Computed values

Crystal, Space group, System, Theory, Result
AgZn3(CO3)4, "C2, No. 5", -, r2SCAN, bulk modulus B_0 117 GPa
C4H5CdN2O4P, "P21/c, No. 14", -, r²SCAN+rVV10, in-plane electron effective mass 4.2 mₑ; conduction-band density-of-states effective mass 4.6 mₑ; effective density of states for electrons at room temperature 2.5e+20 cm^-3; energy of the next conduction band above the lowest one 0.04 eV; hole eff. mass 2.7 mₑ; m_h* (∥ layers) 3.7 mₑ
C11H11N3O3, "P21, No. 4", -, HSE06, theoretical min. direct gap 2.56 eV; theoretical E_g (with SOC) 2.56 eV
Fe2PdCl8, "C2/m, No. 12", -, r²SCAN+U+rVV10, "electron occupation of the 3d subshell per iron atom 5.8; iron 3d band centre (filled states only, valence band top at zero) -5.81 eV; electron occupation of the 4d subshell per palladium atom 8.8; palladium 4d band centre (filled states only, valence band top at zero) -1.69 eV; electron occupation of the 3p subshell per chlorine atom 5.4; chlorine 3p band centre (filled states only, valence band top at zero) -2.35 eV"
Tl2MnCl4, "P21/m, No. 11", -, r²SCAN+U+rVV10, electron effective mass along [010] 0.54 mₑ; effective mass m_n* for electrons 17° away from [10−1] 0.61 mₑ; effective mass m_n* for electrons 2° away from [101] 0.80 mₑ
Hf2NiZn3, "Pmm2, No. 25", -, r2SCAN, shear modulus μ 62.0 GPa; elastic modulus 160 GPa; Poisson's ratio 0.29; volumetric mass density 10.6 g/cm3; bulk modulus (K) 125 GPa; universal anisotropy factor A_U 0.25
C9H10N2, "P21, No. 4", -, r²SCAN+rVV10 shifted to the HSE06 gap, refractive index in the long-wavelength limit 1.74; high-frequency dielectric constant ε_∞ 3.02; 589 nm refractive index 1.77; optical birefringence (λ → ∞) 0.127; birefringence Δn at 589 nm 0.142; V-number 31
HfZrRu2, Fm-3m, -, r2SCAN, "electron occupation of the 5d subshell per hafnium atom 2.8; hafnium 5d band centre (filled states only, Fermi level at zero) -3.03 eV; electron occupation of the 4d subshell per zirconium atom 2.9; zirconium 4d band centre (filled states only, Fermi level at zero) -3.06 eV; electron occupation of the 4d subshell per ruthenium atom 7.4; ruthenium 4d band centre (filled states only, Fermi level at zero) -2.88 eV"
Eu3Ga2As4, C2/c, 151Eu Mössbauer spectrum, r²SCAN+rVV10, average Mössbauer isomer shift (IS) referenced to EuF3 -10.4 mm/s
CaYIrGe2, "C2/m, No. 12", -, r2SCAN, interband ε_2 at 0.5 eV 36; interband ε_2 at 0.75 eV 25; interband ε_2 at 1 eV 17; interband ε_2 at 1.25 eV 12; interband ε_2 at 1.5 eV 13; interband ε_2 at 2 eV 14
EuAgIn, Imm2, -, r2SCAN, density of electronic states at ε_F 0.72 per eV per atom
C13H19NO2, "P-1, No. 2", -, r2SCAN, r2SCAN-calculated gap in the absence of spin-orbit effects 3.37 eV
Ca3Ni7In2, R-3m, -, r2SCAN, absorption cross section per unit volume of a small sphere in water from 400 to 700 nm 23 μm²/μm³; absorption cross section per unit volume of a small sphere in water from 700 to 1350 nm 5.1 μm²/μm³
Rb2PdC2, "P-3m1, No. 164", -, r²SCAN shifted to the HSE06 gap, "theoretical excess of the optical onset over the energy gap 0.00 eV; optical absorption edge at 10 μm⁻¹ (direct transitions only) 2.49 eV; direct absorption coefficient at 589 nm 0.00 per μm; ideal solar cell efficiency η (thickness L = 0.5 μm, direct absorption) 14.2 %"
Ti2FeGa3, "P63/mmc, No. 194", -, r2SCAN, ⟨q_Bader⟩(Ti) 1.14 e; ⟨q_Bader⟩(Fe) -0.52 e; ⟨q_Bader⟩(Ga) -0.58 e
SrCaCuZn, R3m, -, r²SCAN+rVV10, electric field gradient (EFG) V_zz at strontium nuclei -1.40 ×10²¹ V/m²; Sr quadrupolar asymmetry parameter η_Q 0.00; magnitude of the Sr quadrupole coupling constant 10.3 MHz; Sr NQR frequency ν_NQR (highest line) 1.72 MHz; electric field gradient (EFG) V_zz at calcium nuclei 0.44 ×10²¹ V/m²; Ca quadrupolar asymmetry parameter η_Q 0.00
Mg3FeAl9Si5, "P-62m, No. 189", -, r2SCAN, shear modulus μ 53.7 GPa; elastic modulus 134 GPa; Poisson's ratio 0.25; volumetric mass density 2.89 g/cm3; bulk modulus (K) 90.2 GPa; universal anisotropy factor A_U 0.55
CrMoF6, R-3, -, r²SCAN+U, mean local plus induced spin moment per Cr atom 3 Bohr magnetons; mean local plus induced spin moment per Mo atom 3 Bohr magnetons
ScPtAu2, "I-4m2, No. 119", -, r2SCAN, average Bader volume of Sc 9.8 Å3; average Bader volume of Pt 19.8 Å3; average Bader volume of Au 19.2 Å3
Cu3(TeO3)Cl3, "P-1, No. 2", -, r²SCAN shifted to the HSE06 gap, refractive index in the long-wavelength limit 2.36; high-frequency dielectric constant ε_∞ 5.58; 589 nm refractive index 2.54; optical birefringence (λ → ∞) 0.777; birefringence Δn at 589 nm 1.094; optical absorption edge at 1 μm⁻¹ (direct transitions only) 1.77 eV
Ba3Bi2, "P-3m1, No. 164", -, r²SCAN+rVV10, "conduction-band density-of-states effective mass 0.61 mₑ; effective density of states for electrons at room temperature 1.2e+19 cm^-3; energy of the next conduction band above the lowest one 1.19 eV; hole eff. mass 0.30 mₑ; m*_DOS,h 0.41 mₑ; N_V (300 K) 6.7e+18 cm^-3"
SrZnP2, "Pnma, No. 62", -, r2SCAN, real part of the dielectric function at 633 nm 11; imaginary part of the dielectric constant at a wavelength of 633 nm 3.4
Sr6Mg23, "Fm-3m, No. 225", -, r2SCAN, bulk modulus B_0 30 GPa
KAgNpS3, "Cmcm, No. 63", -, r2SCAN, conduction-band effective mass along c 2.3 mₑ; a-axis electron effective mass 3.5 mₑ
LaAg2ZnF8, P-1, -, HSE06, theoretical energy gap for one spin direction 5.09 eV
Rb2VS3, "Cmcm, No. 63", -, r²SCAN+rVV10, conduction-band effective mass 2.80 mₑ
Li2CuHfO4, "I-4m2, No. 119", -, r2SCAN, magnetic moment 0.0 μB/atom
Sc6Ge5, "Ibam, No. 72", -, r2SCAN, mean atomic volume 20 A^3/atom
VGaAsO, "P4/nmm, No. 129", -, r2SCAN, maximum ρλ over the transport axes 286 ×10⁻¹⁶ Ω m²
C30H34Co2N4O8, P-1, -, r²SCAN+rVV10, μ_Co 2.52 Bohr magnetons
K3Sm2DyS6, "C2/m, No. 12", -, r²SCAN+rVV10, "conduction-band density-of-states effective mass 1.4 mₑ; effective density of states for electrons at room temperature 4.1e+19 cm^-3; energy of the next conduction band above the lowest one 0.46 eV; hole eff. mass 0.91 mₑ; m*_DOS,h 1.7 mₑ; N_V (300 K) 5.4e+19 cm^-3"
Sc2V4Zn3N3, "C2/c, No. 15", -, r2SCAN, "Drude plasma energy ħΩ_p 1.76 eV; root-mean-square Fermi velocity 1.69 ×10⁵ m/s; ρλ 28.9 ×10⁻¹⁶ Ω m²; ω_p,min 1.52 eV; ω_p,max 1.93 eV; ρλ along the most favorable axis 25.1 ×10⁻¹⁶ Ω m²"